Compound  Method  Remark  Adatom binding energy relative to the free atom (negative = bound) [eV]
Hf_1 on Cu(100)  RPBE  the same calculation in r2SCAN+rVV10 missed its lab check on metal adatoms  -3.916
a single Mo adatom on monolayer WSe2  rev-vdW-DF2  the same calculation in r2SCAN+rVV10 missed its lab check on metal adatoms  -0.851
a single W adatom on one layer of pseudomorphic Ta on W(110)  RPBE  the same calculation in r2SCAN+rVV10 missed its lab check on metal adatoms; the added element's arrangement is assumed  -5.472
Mo monomer on Ru(0001) with a quarter of the first-layer atoms replaced by Ag  RPBE  the same calculation in r2SCAN+rVV10 missed its lab check on metal adatoms; the added element's arrangement is assumed  -5.127
a single Cu adatom on Co(0001) with a quarter monolayer of C  RPBE  the same calculation in r2SCAN+rVV10 missed its lab check on metal adatoms; the added element's arrangement is assumed  -2.560
C_1 on clean AlN(10$\bar{1}$0)  r2SCAN+rVV10  not checked against measurements  -4.431
single Ru atom adsorbed on Ir(111) at a biaxial strain of −3%  r2SCAN+rVV10  this method missed its lab check on metal adatoms  -4.710
a single Mo adatom on Mo(110)  DFT-PBEsol  the same calculation in r2SCAN+rVV10 missed its lab check on metal adatoms  -5.888
individual molybdenum adatom on a two-monolayer pseudomorphic iridium film on Rh(111)  RPBE  the same calculation in r2SCAN+rVV10 missed its lab check on metal adatoms; the added element's arrangement is assumed  -4.720
isolated Mo adatom on a pseudomorphic Ag monolayer on Pt(111)  DFT-PBEsol  the same calculation in r2SCAN+rVV10 missed its lab check on metal adatoms; the added element's arrangement is assumed  -2.461
Ir_1 on clean TiN(100)  rev-vdW-DF2  the same calculation in r2SCAN+rVV10 missed its lab check on metal adatoms  -4.976
individual zinc atom adsorbed on Si(111) whose outermost atoms are each terminated by one hydrogen atom  rev-vdW-DF2  the same calculation in r2SCAN+rVV10 missed its lab check on metal adatoms  -0.105
Ti monomer on monolayer MoS$_2$  DFT-PBEsol  the same calculation in r2SCAN+rVV10 missed its lab check on metal adatoms; the adatom is metastable, as it's lower once it enters or rearranges the surface; functionals disagree on its spin  -3.161
single Si adatom on θ-TaN(0001), with a full layer of NH in the places of the next N  RPBE  not checked against measurements; an idealized termination  -3.936
single W atom adsorbed on Ta(110) at a biaxial strain of −1.5%  r2SCAN+rVV10  this method missed its lab check on metal adatoms  -6.524
Au adatom on Au(111), 3% biaxial compression  RPBE  the same calculation in r2SCAN+rVV10 missed its lab check on metal adatoms  -1.881
a single Pt adatom on bare β-Si3N4(0001)  rev-vdW-DF2  the same calculation in r2SCAN+rVV10 missed its lab check on metal adatoms; the surface is metastable, as it has a lower form  -5.533
a single F adatom on Ag(111)  DFT-PBEsol  not checked against measurements  -3.839
isolated Mo adatom on a 1T-SnS$_2$ monolayer  DFT-PBEsol  the same calculation in r2SCAN+rVV10 missed its lab check on metal adatoms; functionals disagree on its spin  -5.820
a single Al adatom on Al(111) with Ta in a quarter of its top layer  r2SCAN+rVV10  this method missed its lab check on metal adatoms; the added element's arrangement is assumed  -2.761